CuBe₂AlTe₄ (I4̄2m, No. 121) by r²SCAN+rVV10 -> lattice thermal conductivity along the most conductive direction at room temperature (BTE, r2SCAN) 19.58 W/m·K
ZrSi₂O₆ (C2/c, No. 15), temperature: 300 by r2SCAN -> lattice thermal conductivity along the most conductive direction at room temperature (BTE, r2SCAN) 3.93 W/m·K, isotope-pure κph at room temperature, averaged over directions (BTE, r2SCAN) 3.14 W/m·K, four-phonon scattering rate of heat-carrying phonons normalized to their total rate at room temperature (Boltzmann equation, r2SCAN functional) 21.5 %, thermal-conductivity-weighted median phonon mean free path at room temperature from r2SCAN BTE calculations 35.9 nm, κ_lat along the a axis at room temperature from the phonon Boltzmann equation in r2SCAN 2.60 W/m·K, phonon thermal conductivity along b at room temperature from r²SCAN Boltzmann transport calculations 3.93 W/m·K
Mg2PN3 (Cmc21) by r2SCAN -> lattice thermal conductivity along the most conductive direction at room temperature (BTE, r2SCAN) 30.62 W/m·K, lattice thermal conductivity enhancement on isotopic purification at room temperature (r2SCAN) 2.53 %
Ca₃Al₂Sn₂SiO₁₂ (I4₁/acd, No. 142) by r2SCAN -> lattice thermal conductivity along the most conductive direction at room temperature (BTE, r2SCAN) 7.28 W/m·K
TiGeO4 (Cmmm) by r2SCAN -> lattice thermal conductivity along the most conductive direction at room temperature (BTE, r2SCAN) 27.50 W/m·K, lattice thermal conductivity enhancement on isotopic purification at room temperature (r2SCAN) 1.6 %
Sr₃GaN₃ (P6₃/m, No. 176), temperature: 300 by r2SCAN -> lattice thermal conductivity along the most conductive direction at room temperature (BTE, r2SCAN) 6.81 W/m·K, isotope-pure κph at room temperature, averaged over directions (BTE, r2SCAN) 5.25 W/m·K, four-phonon scattering rate of heat-carrying phonons normalized to their total rate at room temperature (Boltzmann equation, r2SCAN functional) 4.9 %, thermal-conductivity-weighted median phonon mean free path at room temperature from r2SCAN BTE calculations 48.2 nm, κ_lat along the a axis at room temperature from the phonon Boltzmann equation in r2SCAN 4.44 W/m·K, phonon thermal conductivity along b at room temperature from r²SCAN Boltzmann transport calculations 4.44 W/m·K
TbBS₃ (Pna2₁, No. 33) by r2SCAN -> lattice thermal conductivity along the most conductive direction at room temperature (BTE, r2SCAN) 2.22 W/m·K
cadmium pyrovanadate (Cd₂V₂O₇) (C2/m, No. 12) by r2SCAN -> lattice thermal conductivity along the most conductive direction at room temperature (BTE, r2SCAN) 2.88 W/m·K
strontium gallate (SrGa₂O₄) (P2₁/m, No. 11) by r2SCAN -> lattice thermal conductivity along the most conductive direction at room temperature (BTE, r2SCAN) 10.86 W/m·K
caesium tetrafluoroaluminate (CsAlF₄) (P6̄2m, No. 189) by r2SCAN -> lattice thermal conductivity along the most conductive direction at room temperature (BTE, r2SCAN) 4.21 W/m·K
SrAl2O4 (P63) by r2SCAN -> lattice thermal conductivity along the most conductive direction at room temperature (BTE, r2SCAN) 1.99 W/m·K
Y₂MnFeO₆ (P2₁/c, No. 14), temperature: 300 by r2SCAN (remark: without scattering by spins) -> lattice thermal conductivity along the most conductive direction at room temperature (BTE, r2SCAN) 5.72 W/m·K, isotope-pure κph at room temperature, averaged over directions (BTE, r2SCAN) 5.44 W/m·K, κ_lat along the a axis at room temperature from the phonon Boltzmann equation in r2SCAN 5.72 W/m·K, phonon thermal conductivity along b at room temperature from r²SCAN Boltzmann transport calculations 5.64 W/m·K, c-axis lattice thermal conductivity at room temperature from the Boltzmann transport equation with r2SCAN 4.94 W/m·K
baddeleyite-type lutetium oxide fluoride by r²SCAN+rVV10 -> lattice thermal conductivity along the most conductive direction at room temperature (BTE, r2SCAN) 9.70 W/m·K
Ca2Ta2O7 (Fd-3m) by r2SCAN -> lattice thermal conductivity along the most conductive direction at room temperature (BTE, r2SCAN) 3.29 W/m·K
MgZnS₂ (I4̄2d, No. 122), temperature: 300, grain: 20 by r2SCAN -> lattice thermal conductivity along the most conductive direction at room temperature (BTE, r2SCAN) 15.48 W/m·K, isotope-pure κph at room temperature, averaged over directions (BTE, r2SCAN) 15.28 W/m·K, four-phonon scattering rate of heat-carrying phonons normalized to their total rate at room temperature (Boltzmann equation, r2SCAN functional) 8.2 %, thermal-conductivity-weighted median phonon mean free path at room temperature from r2SCAN BTE calculations 216.4 nm, κ_lat along the a axis at room temperature from the phonon Boltzmann equation in r2SCAN 14.45 W/m·K, phonon thermal conductivity along b at room temperature from r²SCAN Boltzmann transport calculations 14.45 W/m·K
AgCdGaTe3 (I-42d), temperature: 300 by r²SCAN+rVV10 -> lattice thermal conductivity along the most conductive direction at room temperature (BTE, r2SCAN) 1.63 W/m·K, isotope-pure κph at room temperature, averaged over directions (BTE, r2SCAN) 1.56 W/m·K, four-phonon scattering rate of heat-carrying phonons normalized to their total rate at room temperature (Boltzmann equation, r2SCAN functional) 21.6 %, thermal-conductivity-weighted median phonon mean free path at room temperature from r2SCAN BTE calculations 101.7 nm, κ_lat along the a axis at room temperature from the phonon Boltzmann equation in r2SCAN 1.63 W/m·K, phonon thermal conductivity along b at room temperature from r²SCAN Boltzmann transport calculations 1.63 W/m·K
K3AsSe3 (P213) by r²SCAN+rVV10 -> lattice thermal conductivity along the most conductive direction at room temperature (BTE, r2SCAN) 0.35 W/m·K
Rb₂SiAs₂ (Ibam, No. 72) by r2SCAN -> lattice thermal conductivity along the most conductive direction at room temperature (BTE, r2SCAN) 2.44 W/m·K
TiMoN2 (P63/mmc), temperature: 300 by r2SCAN (remark: without scattering by electrons; metallic, and in good metals electrons carry most of the heat; the lattice part leaves out scattering by electrons, so may be too high) -> lattice thermal conductivity along the most conductive direction at room temperature (BTE, r2SCAN) 7.68 W/m·K, isotope-pure κph at room temperature, averaged over directions (BTE, r2SCAN) 7.46 W/m·K, κ_lat along the a axis at room temperature from the phonon Boltzmann equation in r2SCAN 7.68 W/m·K, phonon thermal conductivity along b at room temperature from r²SCAN Boltzmann transport calculations 7.68 W/m·K, c-axis lattice thermal conductivity at room temperature from the Boltzmann transport equation with r2SCAN 5.56 W/m·K
ScGa₃N₄ (Cm, No. 8) by r2SCAN -> lattice thermal conductivity along the most conductive direction at room temperature (BTE, r2SCAN) 81.58 W/m·K
Ga₂SbS₄ (P4/nnc, No. 126) by r²SCAN+rVV10 -> lattice thermal conductivity along the most conductive direction at room temperature (BTE, r2SCAN) 4.88 W/m·K
changchengite (BiIrS), temperature: 300, grain: 20 by r²SCAN+rVV10 -> lattice thermal conductivity along the most conductive direction at room temperature (BTE, r2SCAN) 18.75 W/m·K, isotope-pure κph at room temperature, averaged over directions (BTE, r2SCAN) 18.88 W/m·K, four-phonon scattering rate of heat-carrying phonons normalized to their total rate at room temperature (Boltzmann equation, r2SCAN functional) 5.2 %, thermal-conductivity-weighted median phonon mean free path at room temperature from r2SCAN BTE calculations 176.1 nm, κ_lat along the a axis at room temperature from the phonon Boltzmann equation in r2SCAN 18.75 W/m·K, phonon thermal conductivity along b at room temperature from r²SCAN Boltzmann transport calculations 18.75 W/m·K
Sc₂WO₆ (P4₂/mnm, No. 136) by r2SCAN -> lattice thermal conductivity along the most conductive direction at room temperature (BTE, r2SCAN) 10.43 W/m·K
CaGa₂N₂ (R3̄m, No. 166) by r2SCAN -> lattice thermal conductivity along the most conductive direction at room temperature (BTE, r2SCAN) 23.39 W/m·K